DFT results

crystal	space group	case	method	remark	result
cobalt disilicide	Fm-3m	free-standing wire, 1.63 nm across and running along [110],, 63 atoms/cell, cell formula Co21Si42, 300 K, I ∥ wire axis	RPBE on rescaled r²SCAN geometries	not checked against measurements; the k-mesh may miscount a channel	G_ball 15.4 G₀; G_ballistic/A 0.555 ×10¹⁵ S/m²; ballistic conductance per unit area normalised by its bulk value 0.708; relative conductivity σ/σ_bulk (constant-τ approximation, same τ for both) 0.434
CuAl2	I4/mcm	free-standing 0.95 nm diameter [110] nanowire, 42 atoms per repeat, as Al28Cu14, 300 K, current along the wire	PBEsol on rescaled r²SCAN geometries	not checked against measurements	ballistic conductance G with a rigid -0.2 eV shift of the Fermi level 4.21 G₀; ballistic conductance G with a rigid -0.1 eV shift of the Fermi level 4.68 G₀; ballistic conductance G with a rigid +0.1 eV shift of the Fermi level 4.09 G₀; ballistic conductance G with a rigid +0.2 eV shift of the Fermi level 3.67 G₀
W	Im-3m	free-standing 1.28 nm diameter [110] nanowire, 36 atoms per repeat, 300 K, current along the wire	RPBE on rescaled r²SCAN geometries	not checked against measurements; the k-mesh may miscount a channel	ballistic conductance G with a rigid -0.2 eV shift of the Fermi level 9.15 G₀; ballistic conductance G with a rigid -0.1 eV shift of the Fermi level 8.71 G₀; ballistic conductance G with a rigid +0.1 eV shift of the Fermi level 6.00 G₀; ballistic conductance G with a rigid +0.2 eV shift of the Fermi level 6.21 G₀
Nb	Im-3m	free-standing 1.52 nm diameter [100] nanowire, 33 atoms per repeat, 300 K, current along the wire	PBEsol + non-self-consistent spin-orbit coupling on rescaled r²SCAN geometries	not checked against measurements; functionals differ widely on its moments; its moments gain little, and may vanish with more k-points; the k-mesh may miscount a channel	G_ball 24.0 G₀; G_ballistic/A 1.04 ×10¹⁵ S/m²; ballistic conductance per unit area normalised by its bulk value 0.529; relative conductivity σ/σ_bulk (constant-τ approximation, same τ for both) 0.316